Computed values

crystal, system, theory, remark, result
"hydroxylated α-cristobalite SiO2(101) (single silanols, 4.9 OH/nm²)", "surface O atom (bonded to Si, and to Si of the adsorbate; 0.1 Å above the adsorbate-free surface's top heavy atom) beside the adsorbed product of the step O-SiH2(NHtBu)* + OH → O-SiH(NHtBu)(OH)* + H (earlier: SiH2(NHtBu)2 binds at O-H and loses NHtBu as tBuNH2), adsorbed at a surface density of 0.61 × 10¹⁴ per cm²", HSE06 ΔSCF on r2SCAN+rVV10 geometries, "its lab check passed, but had no case like this; the product may have lower forms", "core-level O 1s binding energy (from the vacuum level of the adsorbate-free surface, calibrated to one measured line) 537.83 eV; core-level O 1s binding-energy shift (relative to the substrate's own line) -0.12 eV"
amorphous InGaZnO4 bearing 6.9 OH groups per square nanometer, "surface O atom (bonded to Ga, and to Zr of the adsorbate; 0.6 Å below the adsorbate-free surface's top heavy atom) beside the adsorbed product of the step O-H* + O-Zr(NMe2)3* → (O)2Zr(NMe2)2* + HNMe2 (earlier: Zr(NMe2)4 binds at O-H and loses NMe2 as HNMe2), adsorbed at a surface density of 0.86 × 10¹⁴ per cm²", HSE06 ΔSCF on r2SCAN+rVV10 geometries, "its lab check passed, but had no case like this; one small patch, and a learned potential made the glass; the surface is metastable, as it has a lower form; the product may have lower forms", "core-level O 1s binding energy (from the vacuum level of the adsorbate-free surface, calibrated to one measured line) 534.33 eV; core-level O 1s binding-energy shift (relative to the substrate's own line) -0.20 eV"
unfunctionalized (10-10) face of ZnO in the wurtzite structure, "surface O atom (bonded to 3 Zn, and to C of the adsorbate; 0.3 Å below the adsorbate-free surface's top heavy atom) beside intact adsorbed HCOOH, adsorbed at a surface density of 0.75 × 10¹⁴ per cm²", HSE06 ΔSCF on r2SCAN+rVV10 geometries, "at best metastable, as a reacted form is lower", "core-level O 1s binding energy (from the vacuum level of the adsorbate-free surface, calibrated to one measured line) 536.69 eV; core-level O 1s binding-energy shift (relative to the substrate's own line) 1.32 eV"
hydroxylated (-111) surface of monoclinic HfO2 with 2.3 terminal and 2.3 bridging OH groups per nm², "surface O atom (bonded to 2 Hf, and to S of the adsorbate; accepting an H bond from O; 0.5 Å below the adsorbate-free surface's top heavy atom) beside reacted SF4 (split into F3S (on O) and F (on Hf)), adsorbed at a surface density of 0.76 × 10¹⁴ per cm²", PBEsol ΔSCF on r2SCAN+rVV10 geometries, "its lab check passed, but had no case like this; other products may be lower", "core-level O 1s binding energy (from the vacuum level of the adsorbate-free surface, calibrated to one measured line) 536.31 eV; core-level O 1s binding-energy shift (relative to the substrate's own line) 0.96 eV"
TiN(111)/a-HfO2/TiN(111) stack with 5.2 extra O atoms per nm², O atom (bonded to 2 Hf at 2.06 to 2.33 Å and 3 Ti at 2.22 to 2.36 Å; 1.4 Å outside the electrode's outer plane) in a stack, PBEsol ΔSCF on r2SCAN geometries, "atoms' shifts narrowly missed their lab check; one small model of the interface; the stack has a lower, rebuilt form; the oxide's binding energies are probably too high", "core-level O 1s binding energy (from the Fermi level, calibrated to one measured line) 531.97 eV"
"hydroxylated α-Al2O3(0001), with 15.3 bridging OH per nm²", "O atom (bonded to W; accepting an H bond from O) of intact adsorbed WOCl4, coverage 0.73 per nm²", PBEsol ΔSCF on r2SCAN+rVV10 geometries, "its lab check passed, but had no case like this; a bond of the surface opens; less sure, as electrons probably drifted into a level that the hole pulls down", "core-level O 1s binding energy (from the vacuum level of the adsorbate-free surface, calibrated to one measured line) 535.65 eV; core-level O 1s binding-energy shift (relative to the substrate's own line) 1.31 eV"
"ZrO2(-111) (monoclinic, hydroxylated, bridging OH at 4.5 nm⁻²)", "surface O atom (bonded to 3 Zr, and to Si of the adsorbate; 1.1 Å below the adsorbate-free surface's top heavy atom) beside intact adsorbed SiH2(NHtBu)2, adsorbed at a surface density of 0.75 × 10¹⁴ per cm²", PBEsol ΔSCF on r2SCAN+rVV10 geometries, "its lab check passed, but had no case like this; a bond of the surface opens", "core-level O 1s binding energy (from the vacuum level of the adsorbate-free surface, calibrated to one measured line) 535.40 eV; core-level O 1s binding-energy shift (relative to the substrate's own line) 0.57 eV"
"bare NiSi(010), in the setting Pnma, whose b is the shortest axis", "O atom (bonded to C; O-C 1.19 Å; one of 2 alike) of intact adsorbed dicobalt hexacarbonyl tert-butylacetylene, coverage 0.44 per nm²", RPBE ΔSCF on r2SCAN+rVV10 geometries, "its lab check passed, but had no case like this; the thin slab distorts; the surface is metastable, as it has a lower form; partly dissociated, with a bond stretched by over 18%; a bond of the surface opens", "core-level O 1s binding energy (from the Fermi level, calibrated to one measured line) 530.77 eV"
clean Co(0001), "O atom (bonded to N, and to Co of the surface) of intact adsorbed N2O, adsorbed at a surface density of 1.19 × 10¹⁴ per cm²", RPBE ΔSCF on r2SCAN+rVV10 geometries, "at best metastable, as a reacted form is lower", "core-level O 1s binding energy (from the Fermi level, calibrated to one measured line) 530.18 eV"
"TiO2(101) (anatase, clean surface)", "O atom (bonded to C, and to Ti of the surface; accepting an H bond from O) of intact adsorbed hexafluoroacetylacetone (enol), adsorbed at a surface density of 0.86 × 10¹⁴ per cm²", PBEsol ΔSCF on r2SCAN+rVV10 geometries, "its lab check passed, but had no case like this; at best metastable, as a reacted form is lower", "core-level O 1s binding energy (from the vacuum level of the adsorbate-free surface, calibrated to one measured line) 536.95 eV; core-level O 1s binding-energy shift (relative to the substrate's own line) 1.28 eV"
amorphous Al2O3 capacitor with TaN(001) electrodes, O atom (bonded to 4 Al at 1.87 to 2.10 Å; 5.4 Å into the amorphous Al2O3 from the electrode's outer plane) in a stack, PBEsol ΔSCF on r2SCAN geometries, "atoms' shifts narrowly missed their lab check; one small model of the interface; the stack has a lower, rebuilt form; the oxide's binding energies are probably too high", "core-level O 1s binding energy (from the Fermi level, calibrated to one measured line) 532.58 eV"
hydroxylated bixbyite Y2O3(111) surface with 3.1 bridging OH groups per nm², "O atom (in CH3O3S; bonded to S, and to Y of the surface; one of 3 alike) of the adsorbed product of the step OH* + MeSO3H → O3SMe* + H2O, adsorbed at a surface density of 0.52 × 10¹⁴ per cm²", HSE06 ΔSCF on r2SCAN+rVV10 geometries, "its lab check passed, but had no case like this; the product may have lower forms", "core-level O 1s binding energy (from the vacuum level of the adsorbate-free surface, calibrated to one measured line) 536.75 eV; core-level O 1s binding-energy shift (relative to the substrate's own line) 3.95 eV"